Calculated properties

Sr$_3$Au$_9$Ag$_2$ (C2/m, No. 12), Ga on the Au site (Ga$_{Au}$) (8-fold site), 1 in 18 by WC (remark: doubtful: it includes the strain energy of another functional's geometry) => substitution energy -0.4 eV
ordered YSc$_{0.5}$In$_{0.5}$N$_2$ (Pmm2, No. 25), C on the N site (C$_{N}$) (next to 3 In, 2 Sc and 1 Y), 1 in 16 by HSE06 (remark: doubtful: it includes the strain energy of another functional's geometry) => substitution energy 3.8 eV
Y$_2$Ir$_3$GaSi$_4$ (C222, No. 21), Al on the Si site (Al$_{Si}$) (site 3 of 3), 1 in 12 by r2SCAN => substitution energy 0.2 eV
LaInAl (P31m), Sn substituting for In, 1 in 9 by vdW-DF2 (remark: doubtful: it includes the strain energy of another functional's geometry) => substitution energy -0.1 eV
In2Al2PSb3 (P1), Sn substituting for Sb (site 2 of 3), 1 in 12 by LDA (remark: doubtful: it includes the strain energy of another functional's geometry) => substitution energy 0.9 eV
Na$_2$Pb$_2$S$_3$ (P$\bar{1}$, No. 2), Sn on the Pb site (Sn$_{Pb}$), 1 in 10 by HSE06 (remark: doubtful: it includes the strain energy of another functional's geometry) => substitution energy 0.3 eV
ordered GeSe$_{0.25}$Te$_{0.75}$ (Cm, No. 8), P on the Se site (P$_{Se}$), 1 in 4 by SevenNet-0 (machine-learned potential) => substitution energy 0.7 eV
FeSi$_2$ (Cmce, No. 64), Be on the Si site (Be$_{Si}$) (site 2 of 2), 1 in 16 by PBEsol => substitution energy 1.5 eV
PbRu$_2$ZrO$_6$ (R3, No. 146), Ga on the Pb site (Ga$_{Pb}$), 1 in 4 by r2SCAN => substitution energy -1.0 eV
CaRuPtSi$_2$ (I$\bar{4}$m2, No. 119), Ga on the Si site (Ga$_{Si}$), 1 in 10 by HSE06 (remark: doubtful: it includes the strain energy of another functional's geometry) => substitution energy 0.6 eV
VRuCoSi$_3$ (R3m, No. 160), Pd on the Ru site (Pd$_{Ru}$), 1 in 4 by LDA (remark: doubtful: it includes the strain energy of another functional's geometry) => substitution energy -0.1 eV
Heusler MgNi$_2$Sb, Mn on the Ni site (Mn$_{Ni}$), 1 in 16 by HSE06 => substitution energy 0.8 eV
CaLaSe$_2$ (I4$_1$/amd, No. 141), P on the Se site (P$_{Se}$), 1 in 16 by PBEsol => substitution energy 0.7 eV
Ag2CuAsS4 (I-4), Pb substituting for Ag (site 1 of 2), 1 in 8 by BEEF-vdW (remark: doubtful: it includes the strain energy of another functional's geometry) => substitution energy 0.2 eV
Cs$_2$BaCd$_2$Se$_4$ (C2/m, No. 12), Cl on the Se site (Cl$_{Se}$) (3-fold site), 1 in 12 by r2SCAN => substitution energy 0.2 eV
Sr$_2$Cu$_3$ZnSn$_4$ (C222, No. 21), In on the Sn site (In$_{Sn}$) (site 1 of 3), 1 in 12 by vdW-DF3-opt1 (remark: doubtful: it includes the strain energy of another functional's geometry) => substitution energy 0.1 eV
L12 PdCu$_3$ (Pm$\bar{3}$m, No. 221), Ta on the Pd site (Ta$_{Pd}$), 1 in 8 by SCAN+rVV10 (remark: doubtful: it includes the strain energy of another functional's geometry) => substitution energy 1.4 eV
ordered Ga$_{0.8}$Al$_{0.2}$As (I$\bar{4}$, No. 82), Be on the Al site (Be$_{Al}$), 1 in 4 by PBEsol (remark: doubtful) => substitution energy 0.8 eV
ordered Hg$_{0.25}$Zn$_{0.75}$Te (Pmn2$_1$, No. 31), Bi on the Hg site (Bi$_{Hg}$), 1 in 4 by r2SCAN => substitution energy 1.6 eV
L12 Fe$_3$Ge, Sc on the Fe site (Sc$_{Fe}$), 1 in 24 by PBEsol (remark: doubtful) => substitution energy 0.0 eV
RbCl (R3m), Sr substituting for Rb (site 1 of 2), 1 in 14 by r2SCAN (remark: doubtful) => substitution energy 0.9 eV
TaMo$_3$Ge$_4$Si$_4$ (Pm, No. 6), As on the Si site (As$_{Si}$) (next to 3 Ge, 3 Mo, 2 Si and 2 Ta), 1 in 8 by PET-OMAD-S (machine-learned potential) => substitution energy 0.3 eV
monoclinic Sr$_2$SiO$_4$, Cd on the Si site (Cd$_{Si}$), 1 in 4 by HSE06 (remark: doubtful: two programs disagree under PBEsol) => substitution energy 11.3 eV
Co$_7$Ag (P1, No. 1), Cd on the Ag site (Cd$_{Ag}$), 1 in 4 by MACE-MPA-0 (machine-learned potential) => substitution energy 0.0 eV